CH3N adsorbed on Si-terminated NbSi2(10-12); rev-vdW-DF2; net Bader charge of the adsorbate -1.44 e; ΔΦ upon adsorption (1 adsorbate per 1.53 nm²) -0.26 eV; highest harmonic vibrational frequency of the adsorbate 2994 cm-1
second transition state for Si-N bond cleavage in the silicon nitride cluster model Si(NH2)3-NHSi(NH2)3 by H3PO4 in water, 3 further explicit waters, etchant at 1 mol/L, associative path; at this point: H transfer; ωB97M-V/SMD//B3LYP-D4; Wiberg index of the scissile Si–N bond to the leaving group 0.57; IAO partial charge of the central Si 1.71 e; IAO charge on the leaving N -1.07 e
lithium–zirconium neutral-atom pair in isolation, energetically lowest electronic state obtained; scalar-relativistic r2SCAN; excitation energy from the lowest to the next electron configuration found at 1.2 Å 0.36 eV; excitation energy from the lowest to the next electron configuration found at 1.3 Å 0.23 eV; excitation energy from the lowest to the next electron configuration found at 1.4 Å 0.13 eV; excitation energy from the lowest to the next electron configuration found at 1.5 Å 0.05 eV; excitation energy from the lowest to the next electron configuration found at 1.6 Å 0.04 eV; excitation energy from the lowest to the next electron configuration found at 1.8 Å 0.16 eV
bare rutile SnO2(110), ordered monolayer of the thiol C12H26S (R-SH → RS* + H*, R = dodecyl, H* on a surface anion), areal density 3.11 nm⁻², 2-molecule supercell; BEEF-vdW on rev-vdW-DF2 geometries (remark: not checked against measurements; sensitive to the slab's thickness); per-molecule reaction energy ΔEr (from the uncoated surface and gaseous reactant, ΔEr < 0 favorable) -2.20 eV
TaC [Fm-3m], cleavage on the (111) plane, cut between atomic planes 1.29 Å apart, with C outermost on one side and Ta on the other; r²SCAN (remark: not checked against measurements); work of cleavage into two relaxed (1×1) surfaces 8.57 J/m²; unrelaxed cleavage energy (total for both faces) 10.19 J/m²; maximum traction under rigid separation 70.4 GPa; crack opening at the maximum of the traction–separation curve 0.67 Å; rigid separation energy per cut bond 1.83 eV
gaseous CF3I⁺, doublet, cation of: trifluoroiodomethane; ωB97X-D3(BJ); centre-to-ligand C–F distance 1.296 Å; distance between C and I 2.311 Å; smallest angle between two C–F bonds at the same C atom 113 °; max. bond angle F-C-F 114 °; minimum F-C-I angle 103 °; maximum bond angle θ(F-C-I) 106 °
(110) surface of molybdenum with a 2×1 superstructure of oxygen in threefold hollows at half-monolayer coverage, O atom (in C5MoO5; bonded to C; 3.4 Å above the adsorbate-free surface's top heavy atom) of reacted Mo(CO)6 (split into C5MoO5 (on Mo and O) and CO (on Mo)), adsorption density 0.89 nm⁻²; PBEsol ΔSCF on r2SCAN+rVV10 geometries (remark: its lab check passed, but had no case like this; other products may be lower); Fermi-referenced O 1s XPS binding energy calibrated to a single measured peak 532.63 eV
amorphous Si3N4 surface with 4.3 NH2 nm⁻² and 4.3 NH nm⁻², MoCl5 adsorbed on a full inhibitor layer of 1,2-ethanedithiol (bound by ethanedithiol + NH2* → C2H5S2* + NH3; 3.4 per nm²), 1.16 nm² supercell; r2SCAN+rVV10 (remark: not checked against measurements; one patch of a glass that a learned potential made; the reference layer relaxed to a lower form; the slab has a lower form); molecular adsorption energy (negative if bound) -1.07 eV
cleavage of Al(CH3)3Cl* into Al(CH3)2Cl* and CH3* on γ-TiAl(110) terminated by Al; r2SCAN+rVV10//rev-vdW-DF2 (remark: the same calculation in rev-vdW-DF2 missed its lab check; the slab's lower magnetic state isn't used); ETS − EIS, with the adsorbed reactant as initial state 0.32 eV
gas-phase dissociative electron attachment e⁻ + CoEt(CO)3 → Co(CO)3⁻ + C2H5; r2SCAN-D4//ωB97X-D3(BJ) (remark: not checked against measurements; the double hybrid and the other functionals disagree); thermochemical onset at 0 K -0.16 eV
InAs (F-43m) with Sn on 6.25% of the In sites (1.1×10²¹ cm⁻³), periodic array of neutral dopants, at the undoped r2SCAN+rVV10 lattice, no spin-orbit coupling; HSE06 on r2SCAN geometries (remark: not checked against measurements); free-electron count per dopant 1; theoretical energy gap of the pure host crystal 0.377 eV
5-layer stack of MoS2 in AbA BcB CaC AcA CaC stacking, anion positions in capital letters, lowest atomic plane first; optB86b-vdW (remark: not checked against measurements); a (fixed at the monolayer value) 3.161 Å; interlayer binding energy per unit area per interface 25.29 meV Å⁻²; electrostatic potential step Δφ across the slab (vacuum above minus below) -118.4 mV; out-of-plane 2D polarisation (positive upwards) -1.048 pC/m
regular Si-O bond near the a-La2O3/a-SiO2 interface, 2.7 Å into the amorphous SiO2 from interface 1, total charge 0, reaction: Si-O + H2O → Si-OH + H-O; r2SCAN+rVV10 (remark: one path at one site in one model; more than one step, with one saddle converged; not checked against measurements); energy barrier from the initial state to the transition state 0.09 eV; reverse reaction barrier 1.66 eV
H/Si(110) (H-capped everywhere but the reacting site), band of the umbrella of SiH3 bonded to Si (one mode per cell) at the reacting site after the step SiH3Cl(g) → SiH3* + Cl* (at two bonded surface atoms (bare Si and bare Si)), cell area 1.3 nm²; r2SCAN+rVV10 (remark: the product may have lower forms); harmonic vibrational wavenumber ν̃ 864 cm-1; ω_harm (D in place of H) 640 cm-1
dissociative electron attachment to gas-phase SeF2 yielding SeF⁻ + F; ωB97M-V//ωB97X-D3(BJ) (remark: not checked against measurements); thermochemical onset at 0 K 1.33 eV
alpha-quartz SiO2 [P3221], Zn on Si's site; HSE (remark: the host's gap may be too narrow); trap level Et − Ev (−/2−) 3.20 eV; trap depth Ec − Et (−/2−) 4.61 eV
monoclinic hafnium dioxide, H_i–F_i center, spin state with total moment 1 μB for defect charge -1 and 0 μB for defect charge -2, metastable form of the defect at charge -1; HISS (remark: one charge is never the lowest (negative U); the pair isn't bound at some charges; the host also self-traps holes; such barriers missed their lab check, and real ones can be far lower); height of the crossing point above the initial-state minimum in the configuration coordinate diagram, hole capture at q = -2 0.59 eV; hole capture barrier from Marcus theory (initial charge state -2) 0.21 eV
adsorbed copper cluster of 6 atoms on clean InP(110), adsorbed without reacting with the surface; HSE06+D3(BJ)//r2SCAN+rVV10 (remark: the same calculation in r2SCAN+rVV10 missed its lab check; may include a change of the surface itself; an atom lies within the surface; rests on an intact structure that is metastable against reacting with the surface; the program warned about an electronic state; the flat form isn't level); energy of the heaped or upright form less the flat-lying form -0.28 eV
bixbyite indium sesquioxide [Ia-3], Ni_In center, most stable geometry for each charge state; HSE (remark: not checked against measurements); relaxation volume in charge state 0 -9.7 Å³
5-layer stack of BN in Ab Bc Ca Ac Ca stacking, anion positions in capital letters, lowest atomic plane first; HSE06 on r2SCAN+rVV10 geometries (remark: not checked against measurements); valence band maximum at the K point with respect to the top-surface vacuum level -6.392 eV; wavefunction weight on layer 1 from the bottom at the valence band edge Ev 100 %; wavefunction weight on layer 2 from the bottom at the valence band edge Ev 0.00 %; wavefunction weight on layer 3 from the bottom at the valence band edge Ev 0.00 %; wavefunction weight on layer 4 from the bottom at the valence band edge Ev 0.00 %; wavefunction weight on layer 5 from the bottom at the valence band edge Ev 0.00 %
reaction of adsorbed Al(N(CH3)2)2 with adsorbed CoCl2 to give adsorbed Al(N(CH3)2)2Cl and CoCl on the Al/Co-terminated (110) surface of CoAl; harmonic transition-state theory on RPBE//rev-vdW-DF2 (remark: a lower minimum lies just before the saddle); common logarithm of the rate constant of the forward reaction in s⁻¹ per site, at 200 °C and unit coverages 8.6; common logarithm of the rate constant of the forward reaction in s⁻¹ per site, at 300 °C and unit coverages 9.4; common logarithm of the rate constant of the forward reaction in s⁻¹ per site, at 400 °C and unit coverages 9.9
the reaction Ta(CH3)Cl* → Ta(CH3)* + Cl* on Si-terminated TaSi2(10-12); harmonic transition-state theory on optB88-vdW//rev-vdW-DF2 (remark: the same calculation in rev-vdW-DF2 missed its lab check on barriers); log10 of the forward rate coefficient in s⁻¹ at 200 °C 6.7; log10 of the forward rate coefficient in s⁻¹ at 300 °C 7.9; log10 of the forward rate coefficient in s⁻¹ at 400 °C 8.8; base-10 logarithm of the per-site reverse rate constant in s⁻¹ at 300 °C and unit coverages 10.0
gaseous AsF5, name: arsenic pentafluoride; CCSD(T)//ωB97X-D3(BJ) (remark: not checked against measurements); IE_ad (cation made up of loosely associated fragments) 13.59 eV; electron affinity at the fixed neutral geometry 0.34 eV; adiabatic electron affinity 2.39 eV; anion VDE 4.31 eV
borophosphosilicate glass with three B and two P to 14 Si (modelled as Si28B6P4O75), reaction P=O + HF → P(F)-OH of one molecule with one P=O bond, at one 1.45 Å bond picked as typical, with the attacked P bonded to O at 1.45, O at 1.57, O at 1.57 and O at 1.58 Å, and the double bond's O to P at 1.45 Å, the 2nd of 2 such; r2SCAN+rVV10 (remark: barely checked against measurements; the glass is a bond-switching model; probably about 0.2 eV too low, to judge by coupled cluster on molecules); reaction barrier measured from the free molecule and the empty glass 0.31 eV; energy barrier relative to the most stable pre-reaction complex at the bond 1.21 eV
the reaction AlH2* → AlH* + H* on Al/Rh-terminated RhAl(110); r2SCAN+rVV10//rev-vdW-DF2 (remark: this method puts whole depositions too far uphill); ΔE of reaction with adsorbates at infinite separation -0.04 eV
reaction Si(CH3)3(N(C(CH3)(NCH3))(CH3))* → Si(CH3)2(N(C(CH3)(NCH3))(CH3))* + CH3* on Cu(111); r2SCAN+rVV10//rev-vdW-DF2 (remark: not checked against measurements); ΔE of reaction with adsorbates at infinite separation -0.03 eV
the gas-phase dissociative electron attachment e⁻ + GaMe(OEt) → Ga(OEt) + CH3⁻; r2SCAN-D4//ωB97X-D3(BJ) (remark: not checked against measurements); thermochemical onset at 0 K 1.04 eV
gas-phase ion-pair formation e⁻ + SiH(NMe2)2 → Si(NMe2)2⁺ + H⁻ + e⁻; ωB97M-V//ωB97X-D3(BJ) (remark: not checked against measurements); thermochemical onset at 0 K 8.53 eV
Si0.5Ge0.5(100)(2×1) at 1 ML Cl coverage (one Cl on each dimer atom), reaction B2H6 → B2H5* + H*, 1.22 nm² surface unit cell, gas-phase pressure of 10 Pa; transition-state theory on rev-vdW-DF2//r2SCAN+rVV10 (remark: this method missed its lab check on sticking probabilities; a lower path may exist; one random arrangement of the alloy; with estimated vibrations); base-10 logarithm of the unimolecular rate constant from the adsorbed state in s⁻¹ at 250 °C -6.0
gaseous ReOF2, name: difluorooxorhenium; ωB97M-V without VV10//ωB97X-D3(BJ); magnitude of the dipole moment 0.24 D
rutile germanium oxide [P42/mnm], Va_Ge center, charge -2, spin 1, about Ci symmetry, nucleus: Ge with 6 O at 1.77 to 1.95 Å, 3.5 Å from the atom with the most spin, mean of 2 alike; PBEsol on HSE06 geometries; nuclear quadrupole coupling constant CQ of ⁷³Ge 42.7 MHz; Voronoi atomic spin population ρ -0.001 electrons
polar orthorhombic (Pca21) ZrO2 with La on 6.25% of the cation sites and compensating vacancies on 1.56% of the O sites, (111) film at -2% biaxial strain, one quasi-random Zr30La2O63 cell, single domain, axis 1 the long one and 3 along the polarization as counted from fluorite; r2SCAN+rVV10; clamped-ion contribution to the piezoelectric constant e33 0.62 C/m²; relaxed-ion minus clamped-ion piezoelectric constant e33 -2.66 C/m²; C33 (clamped-ion) 434 GPa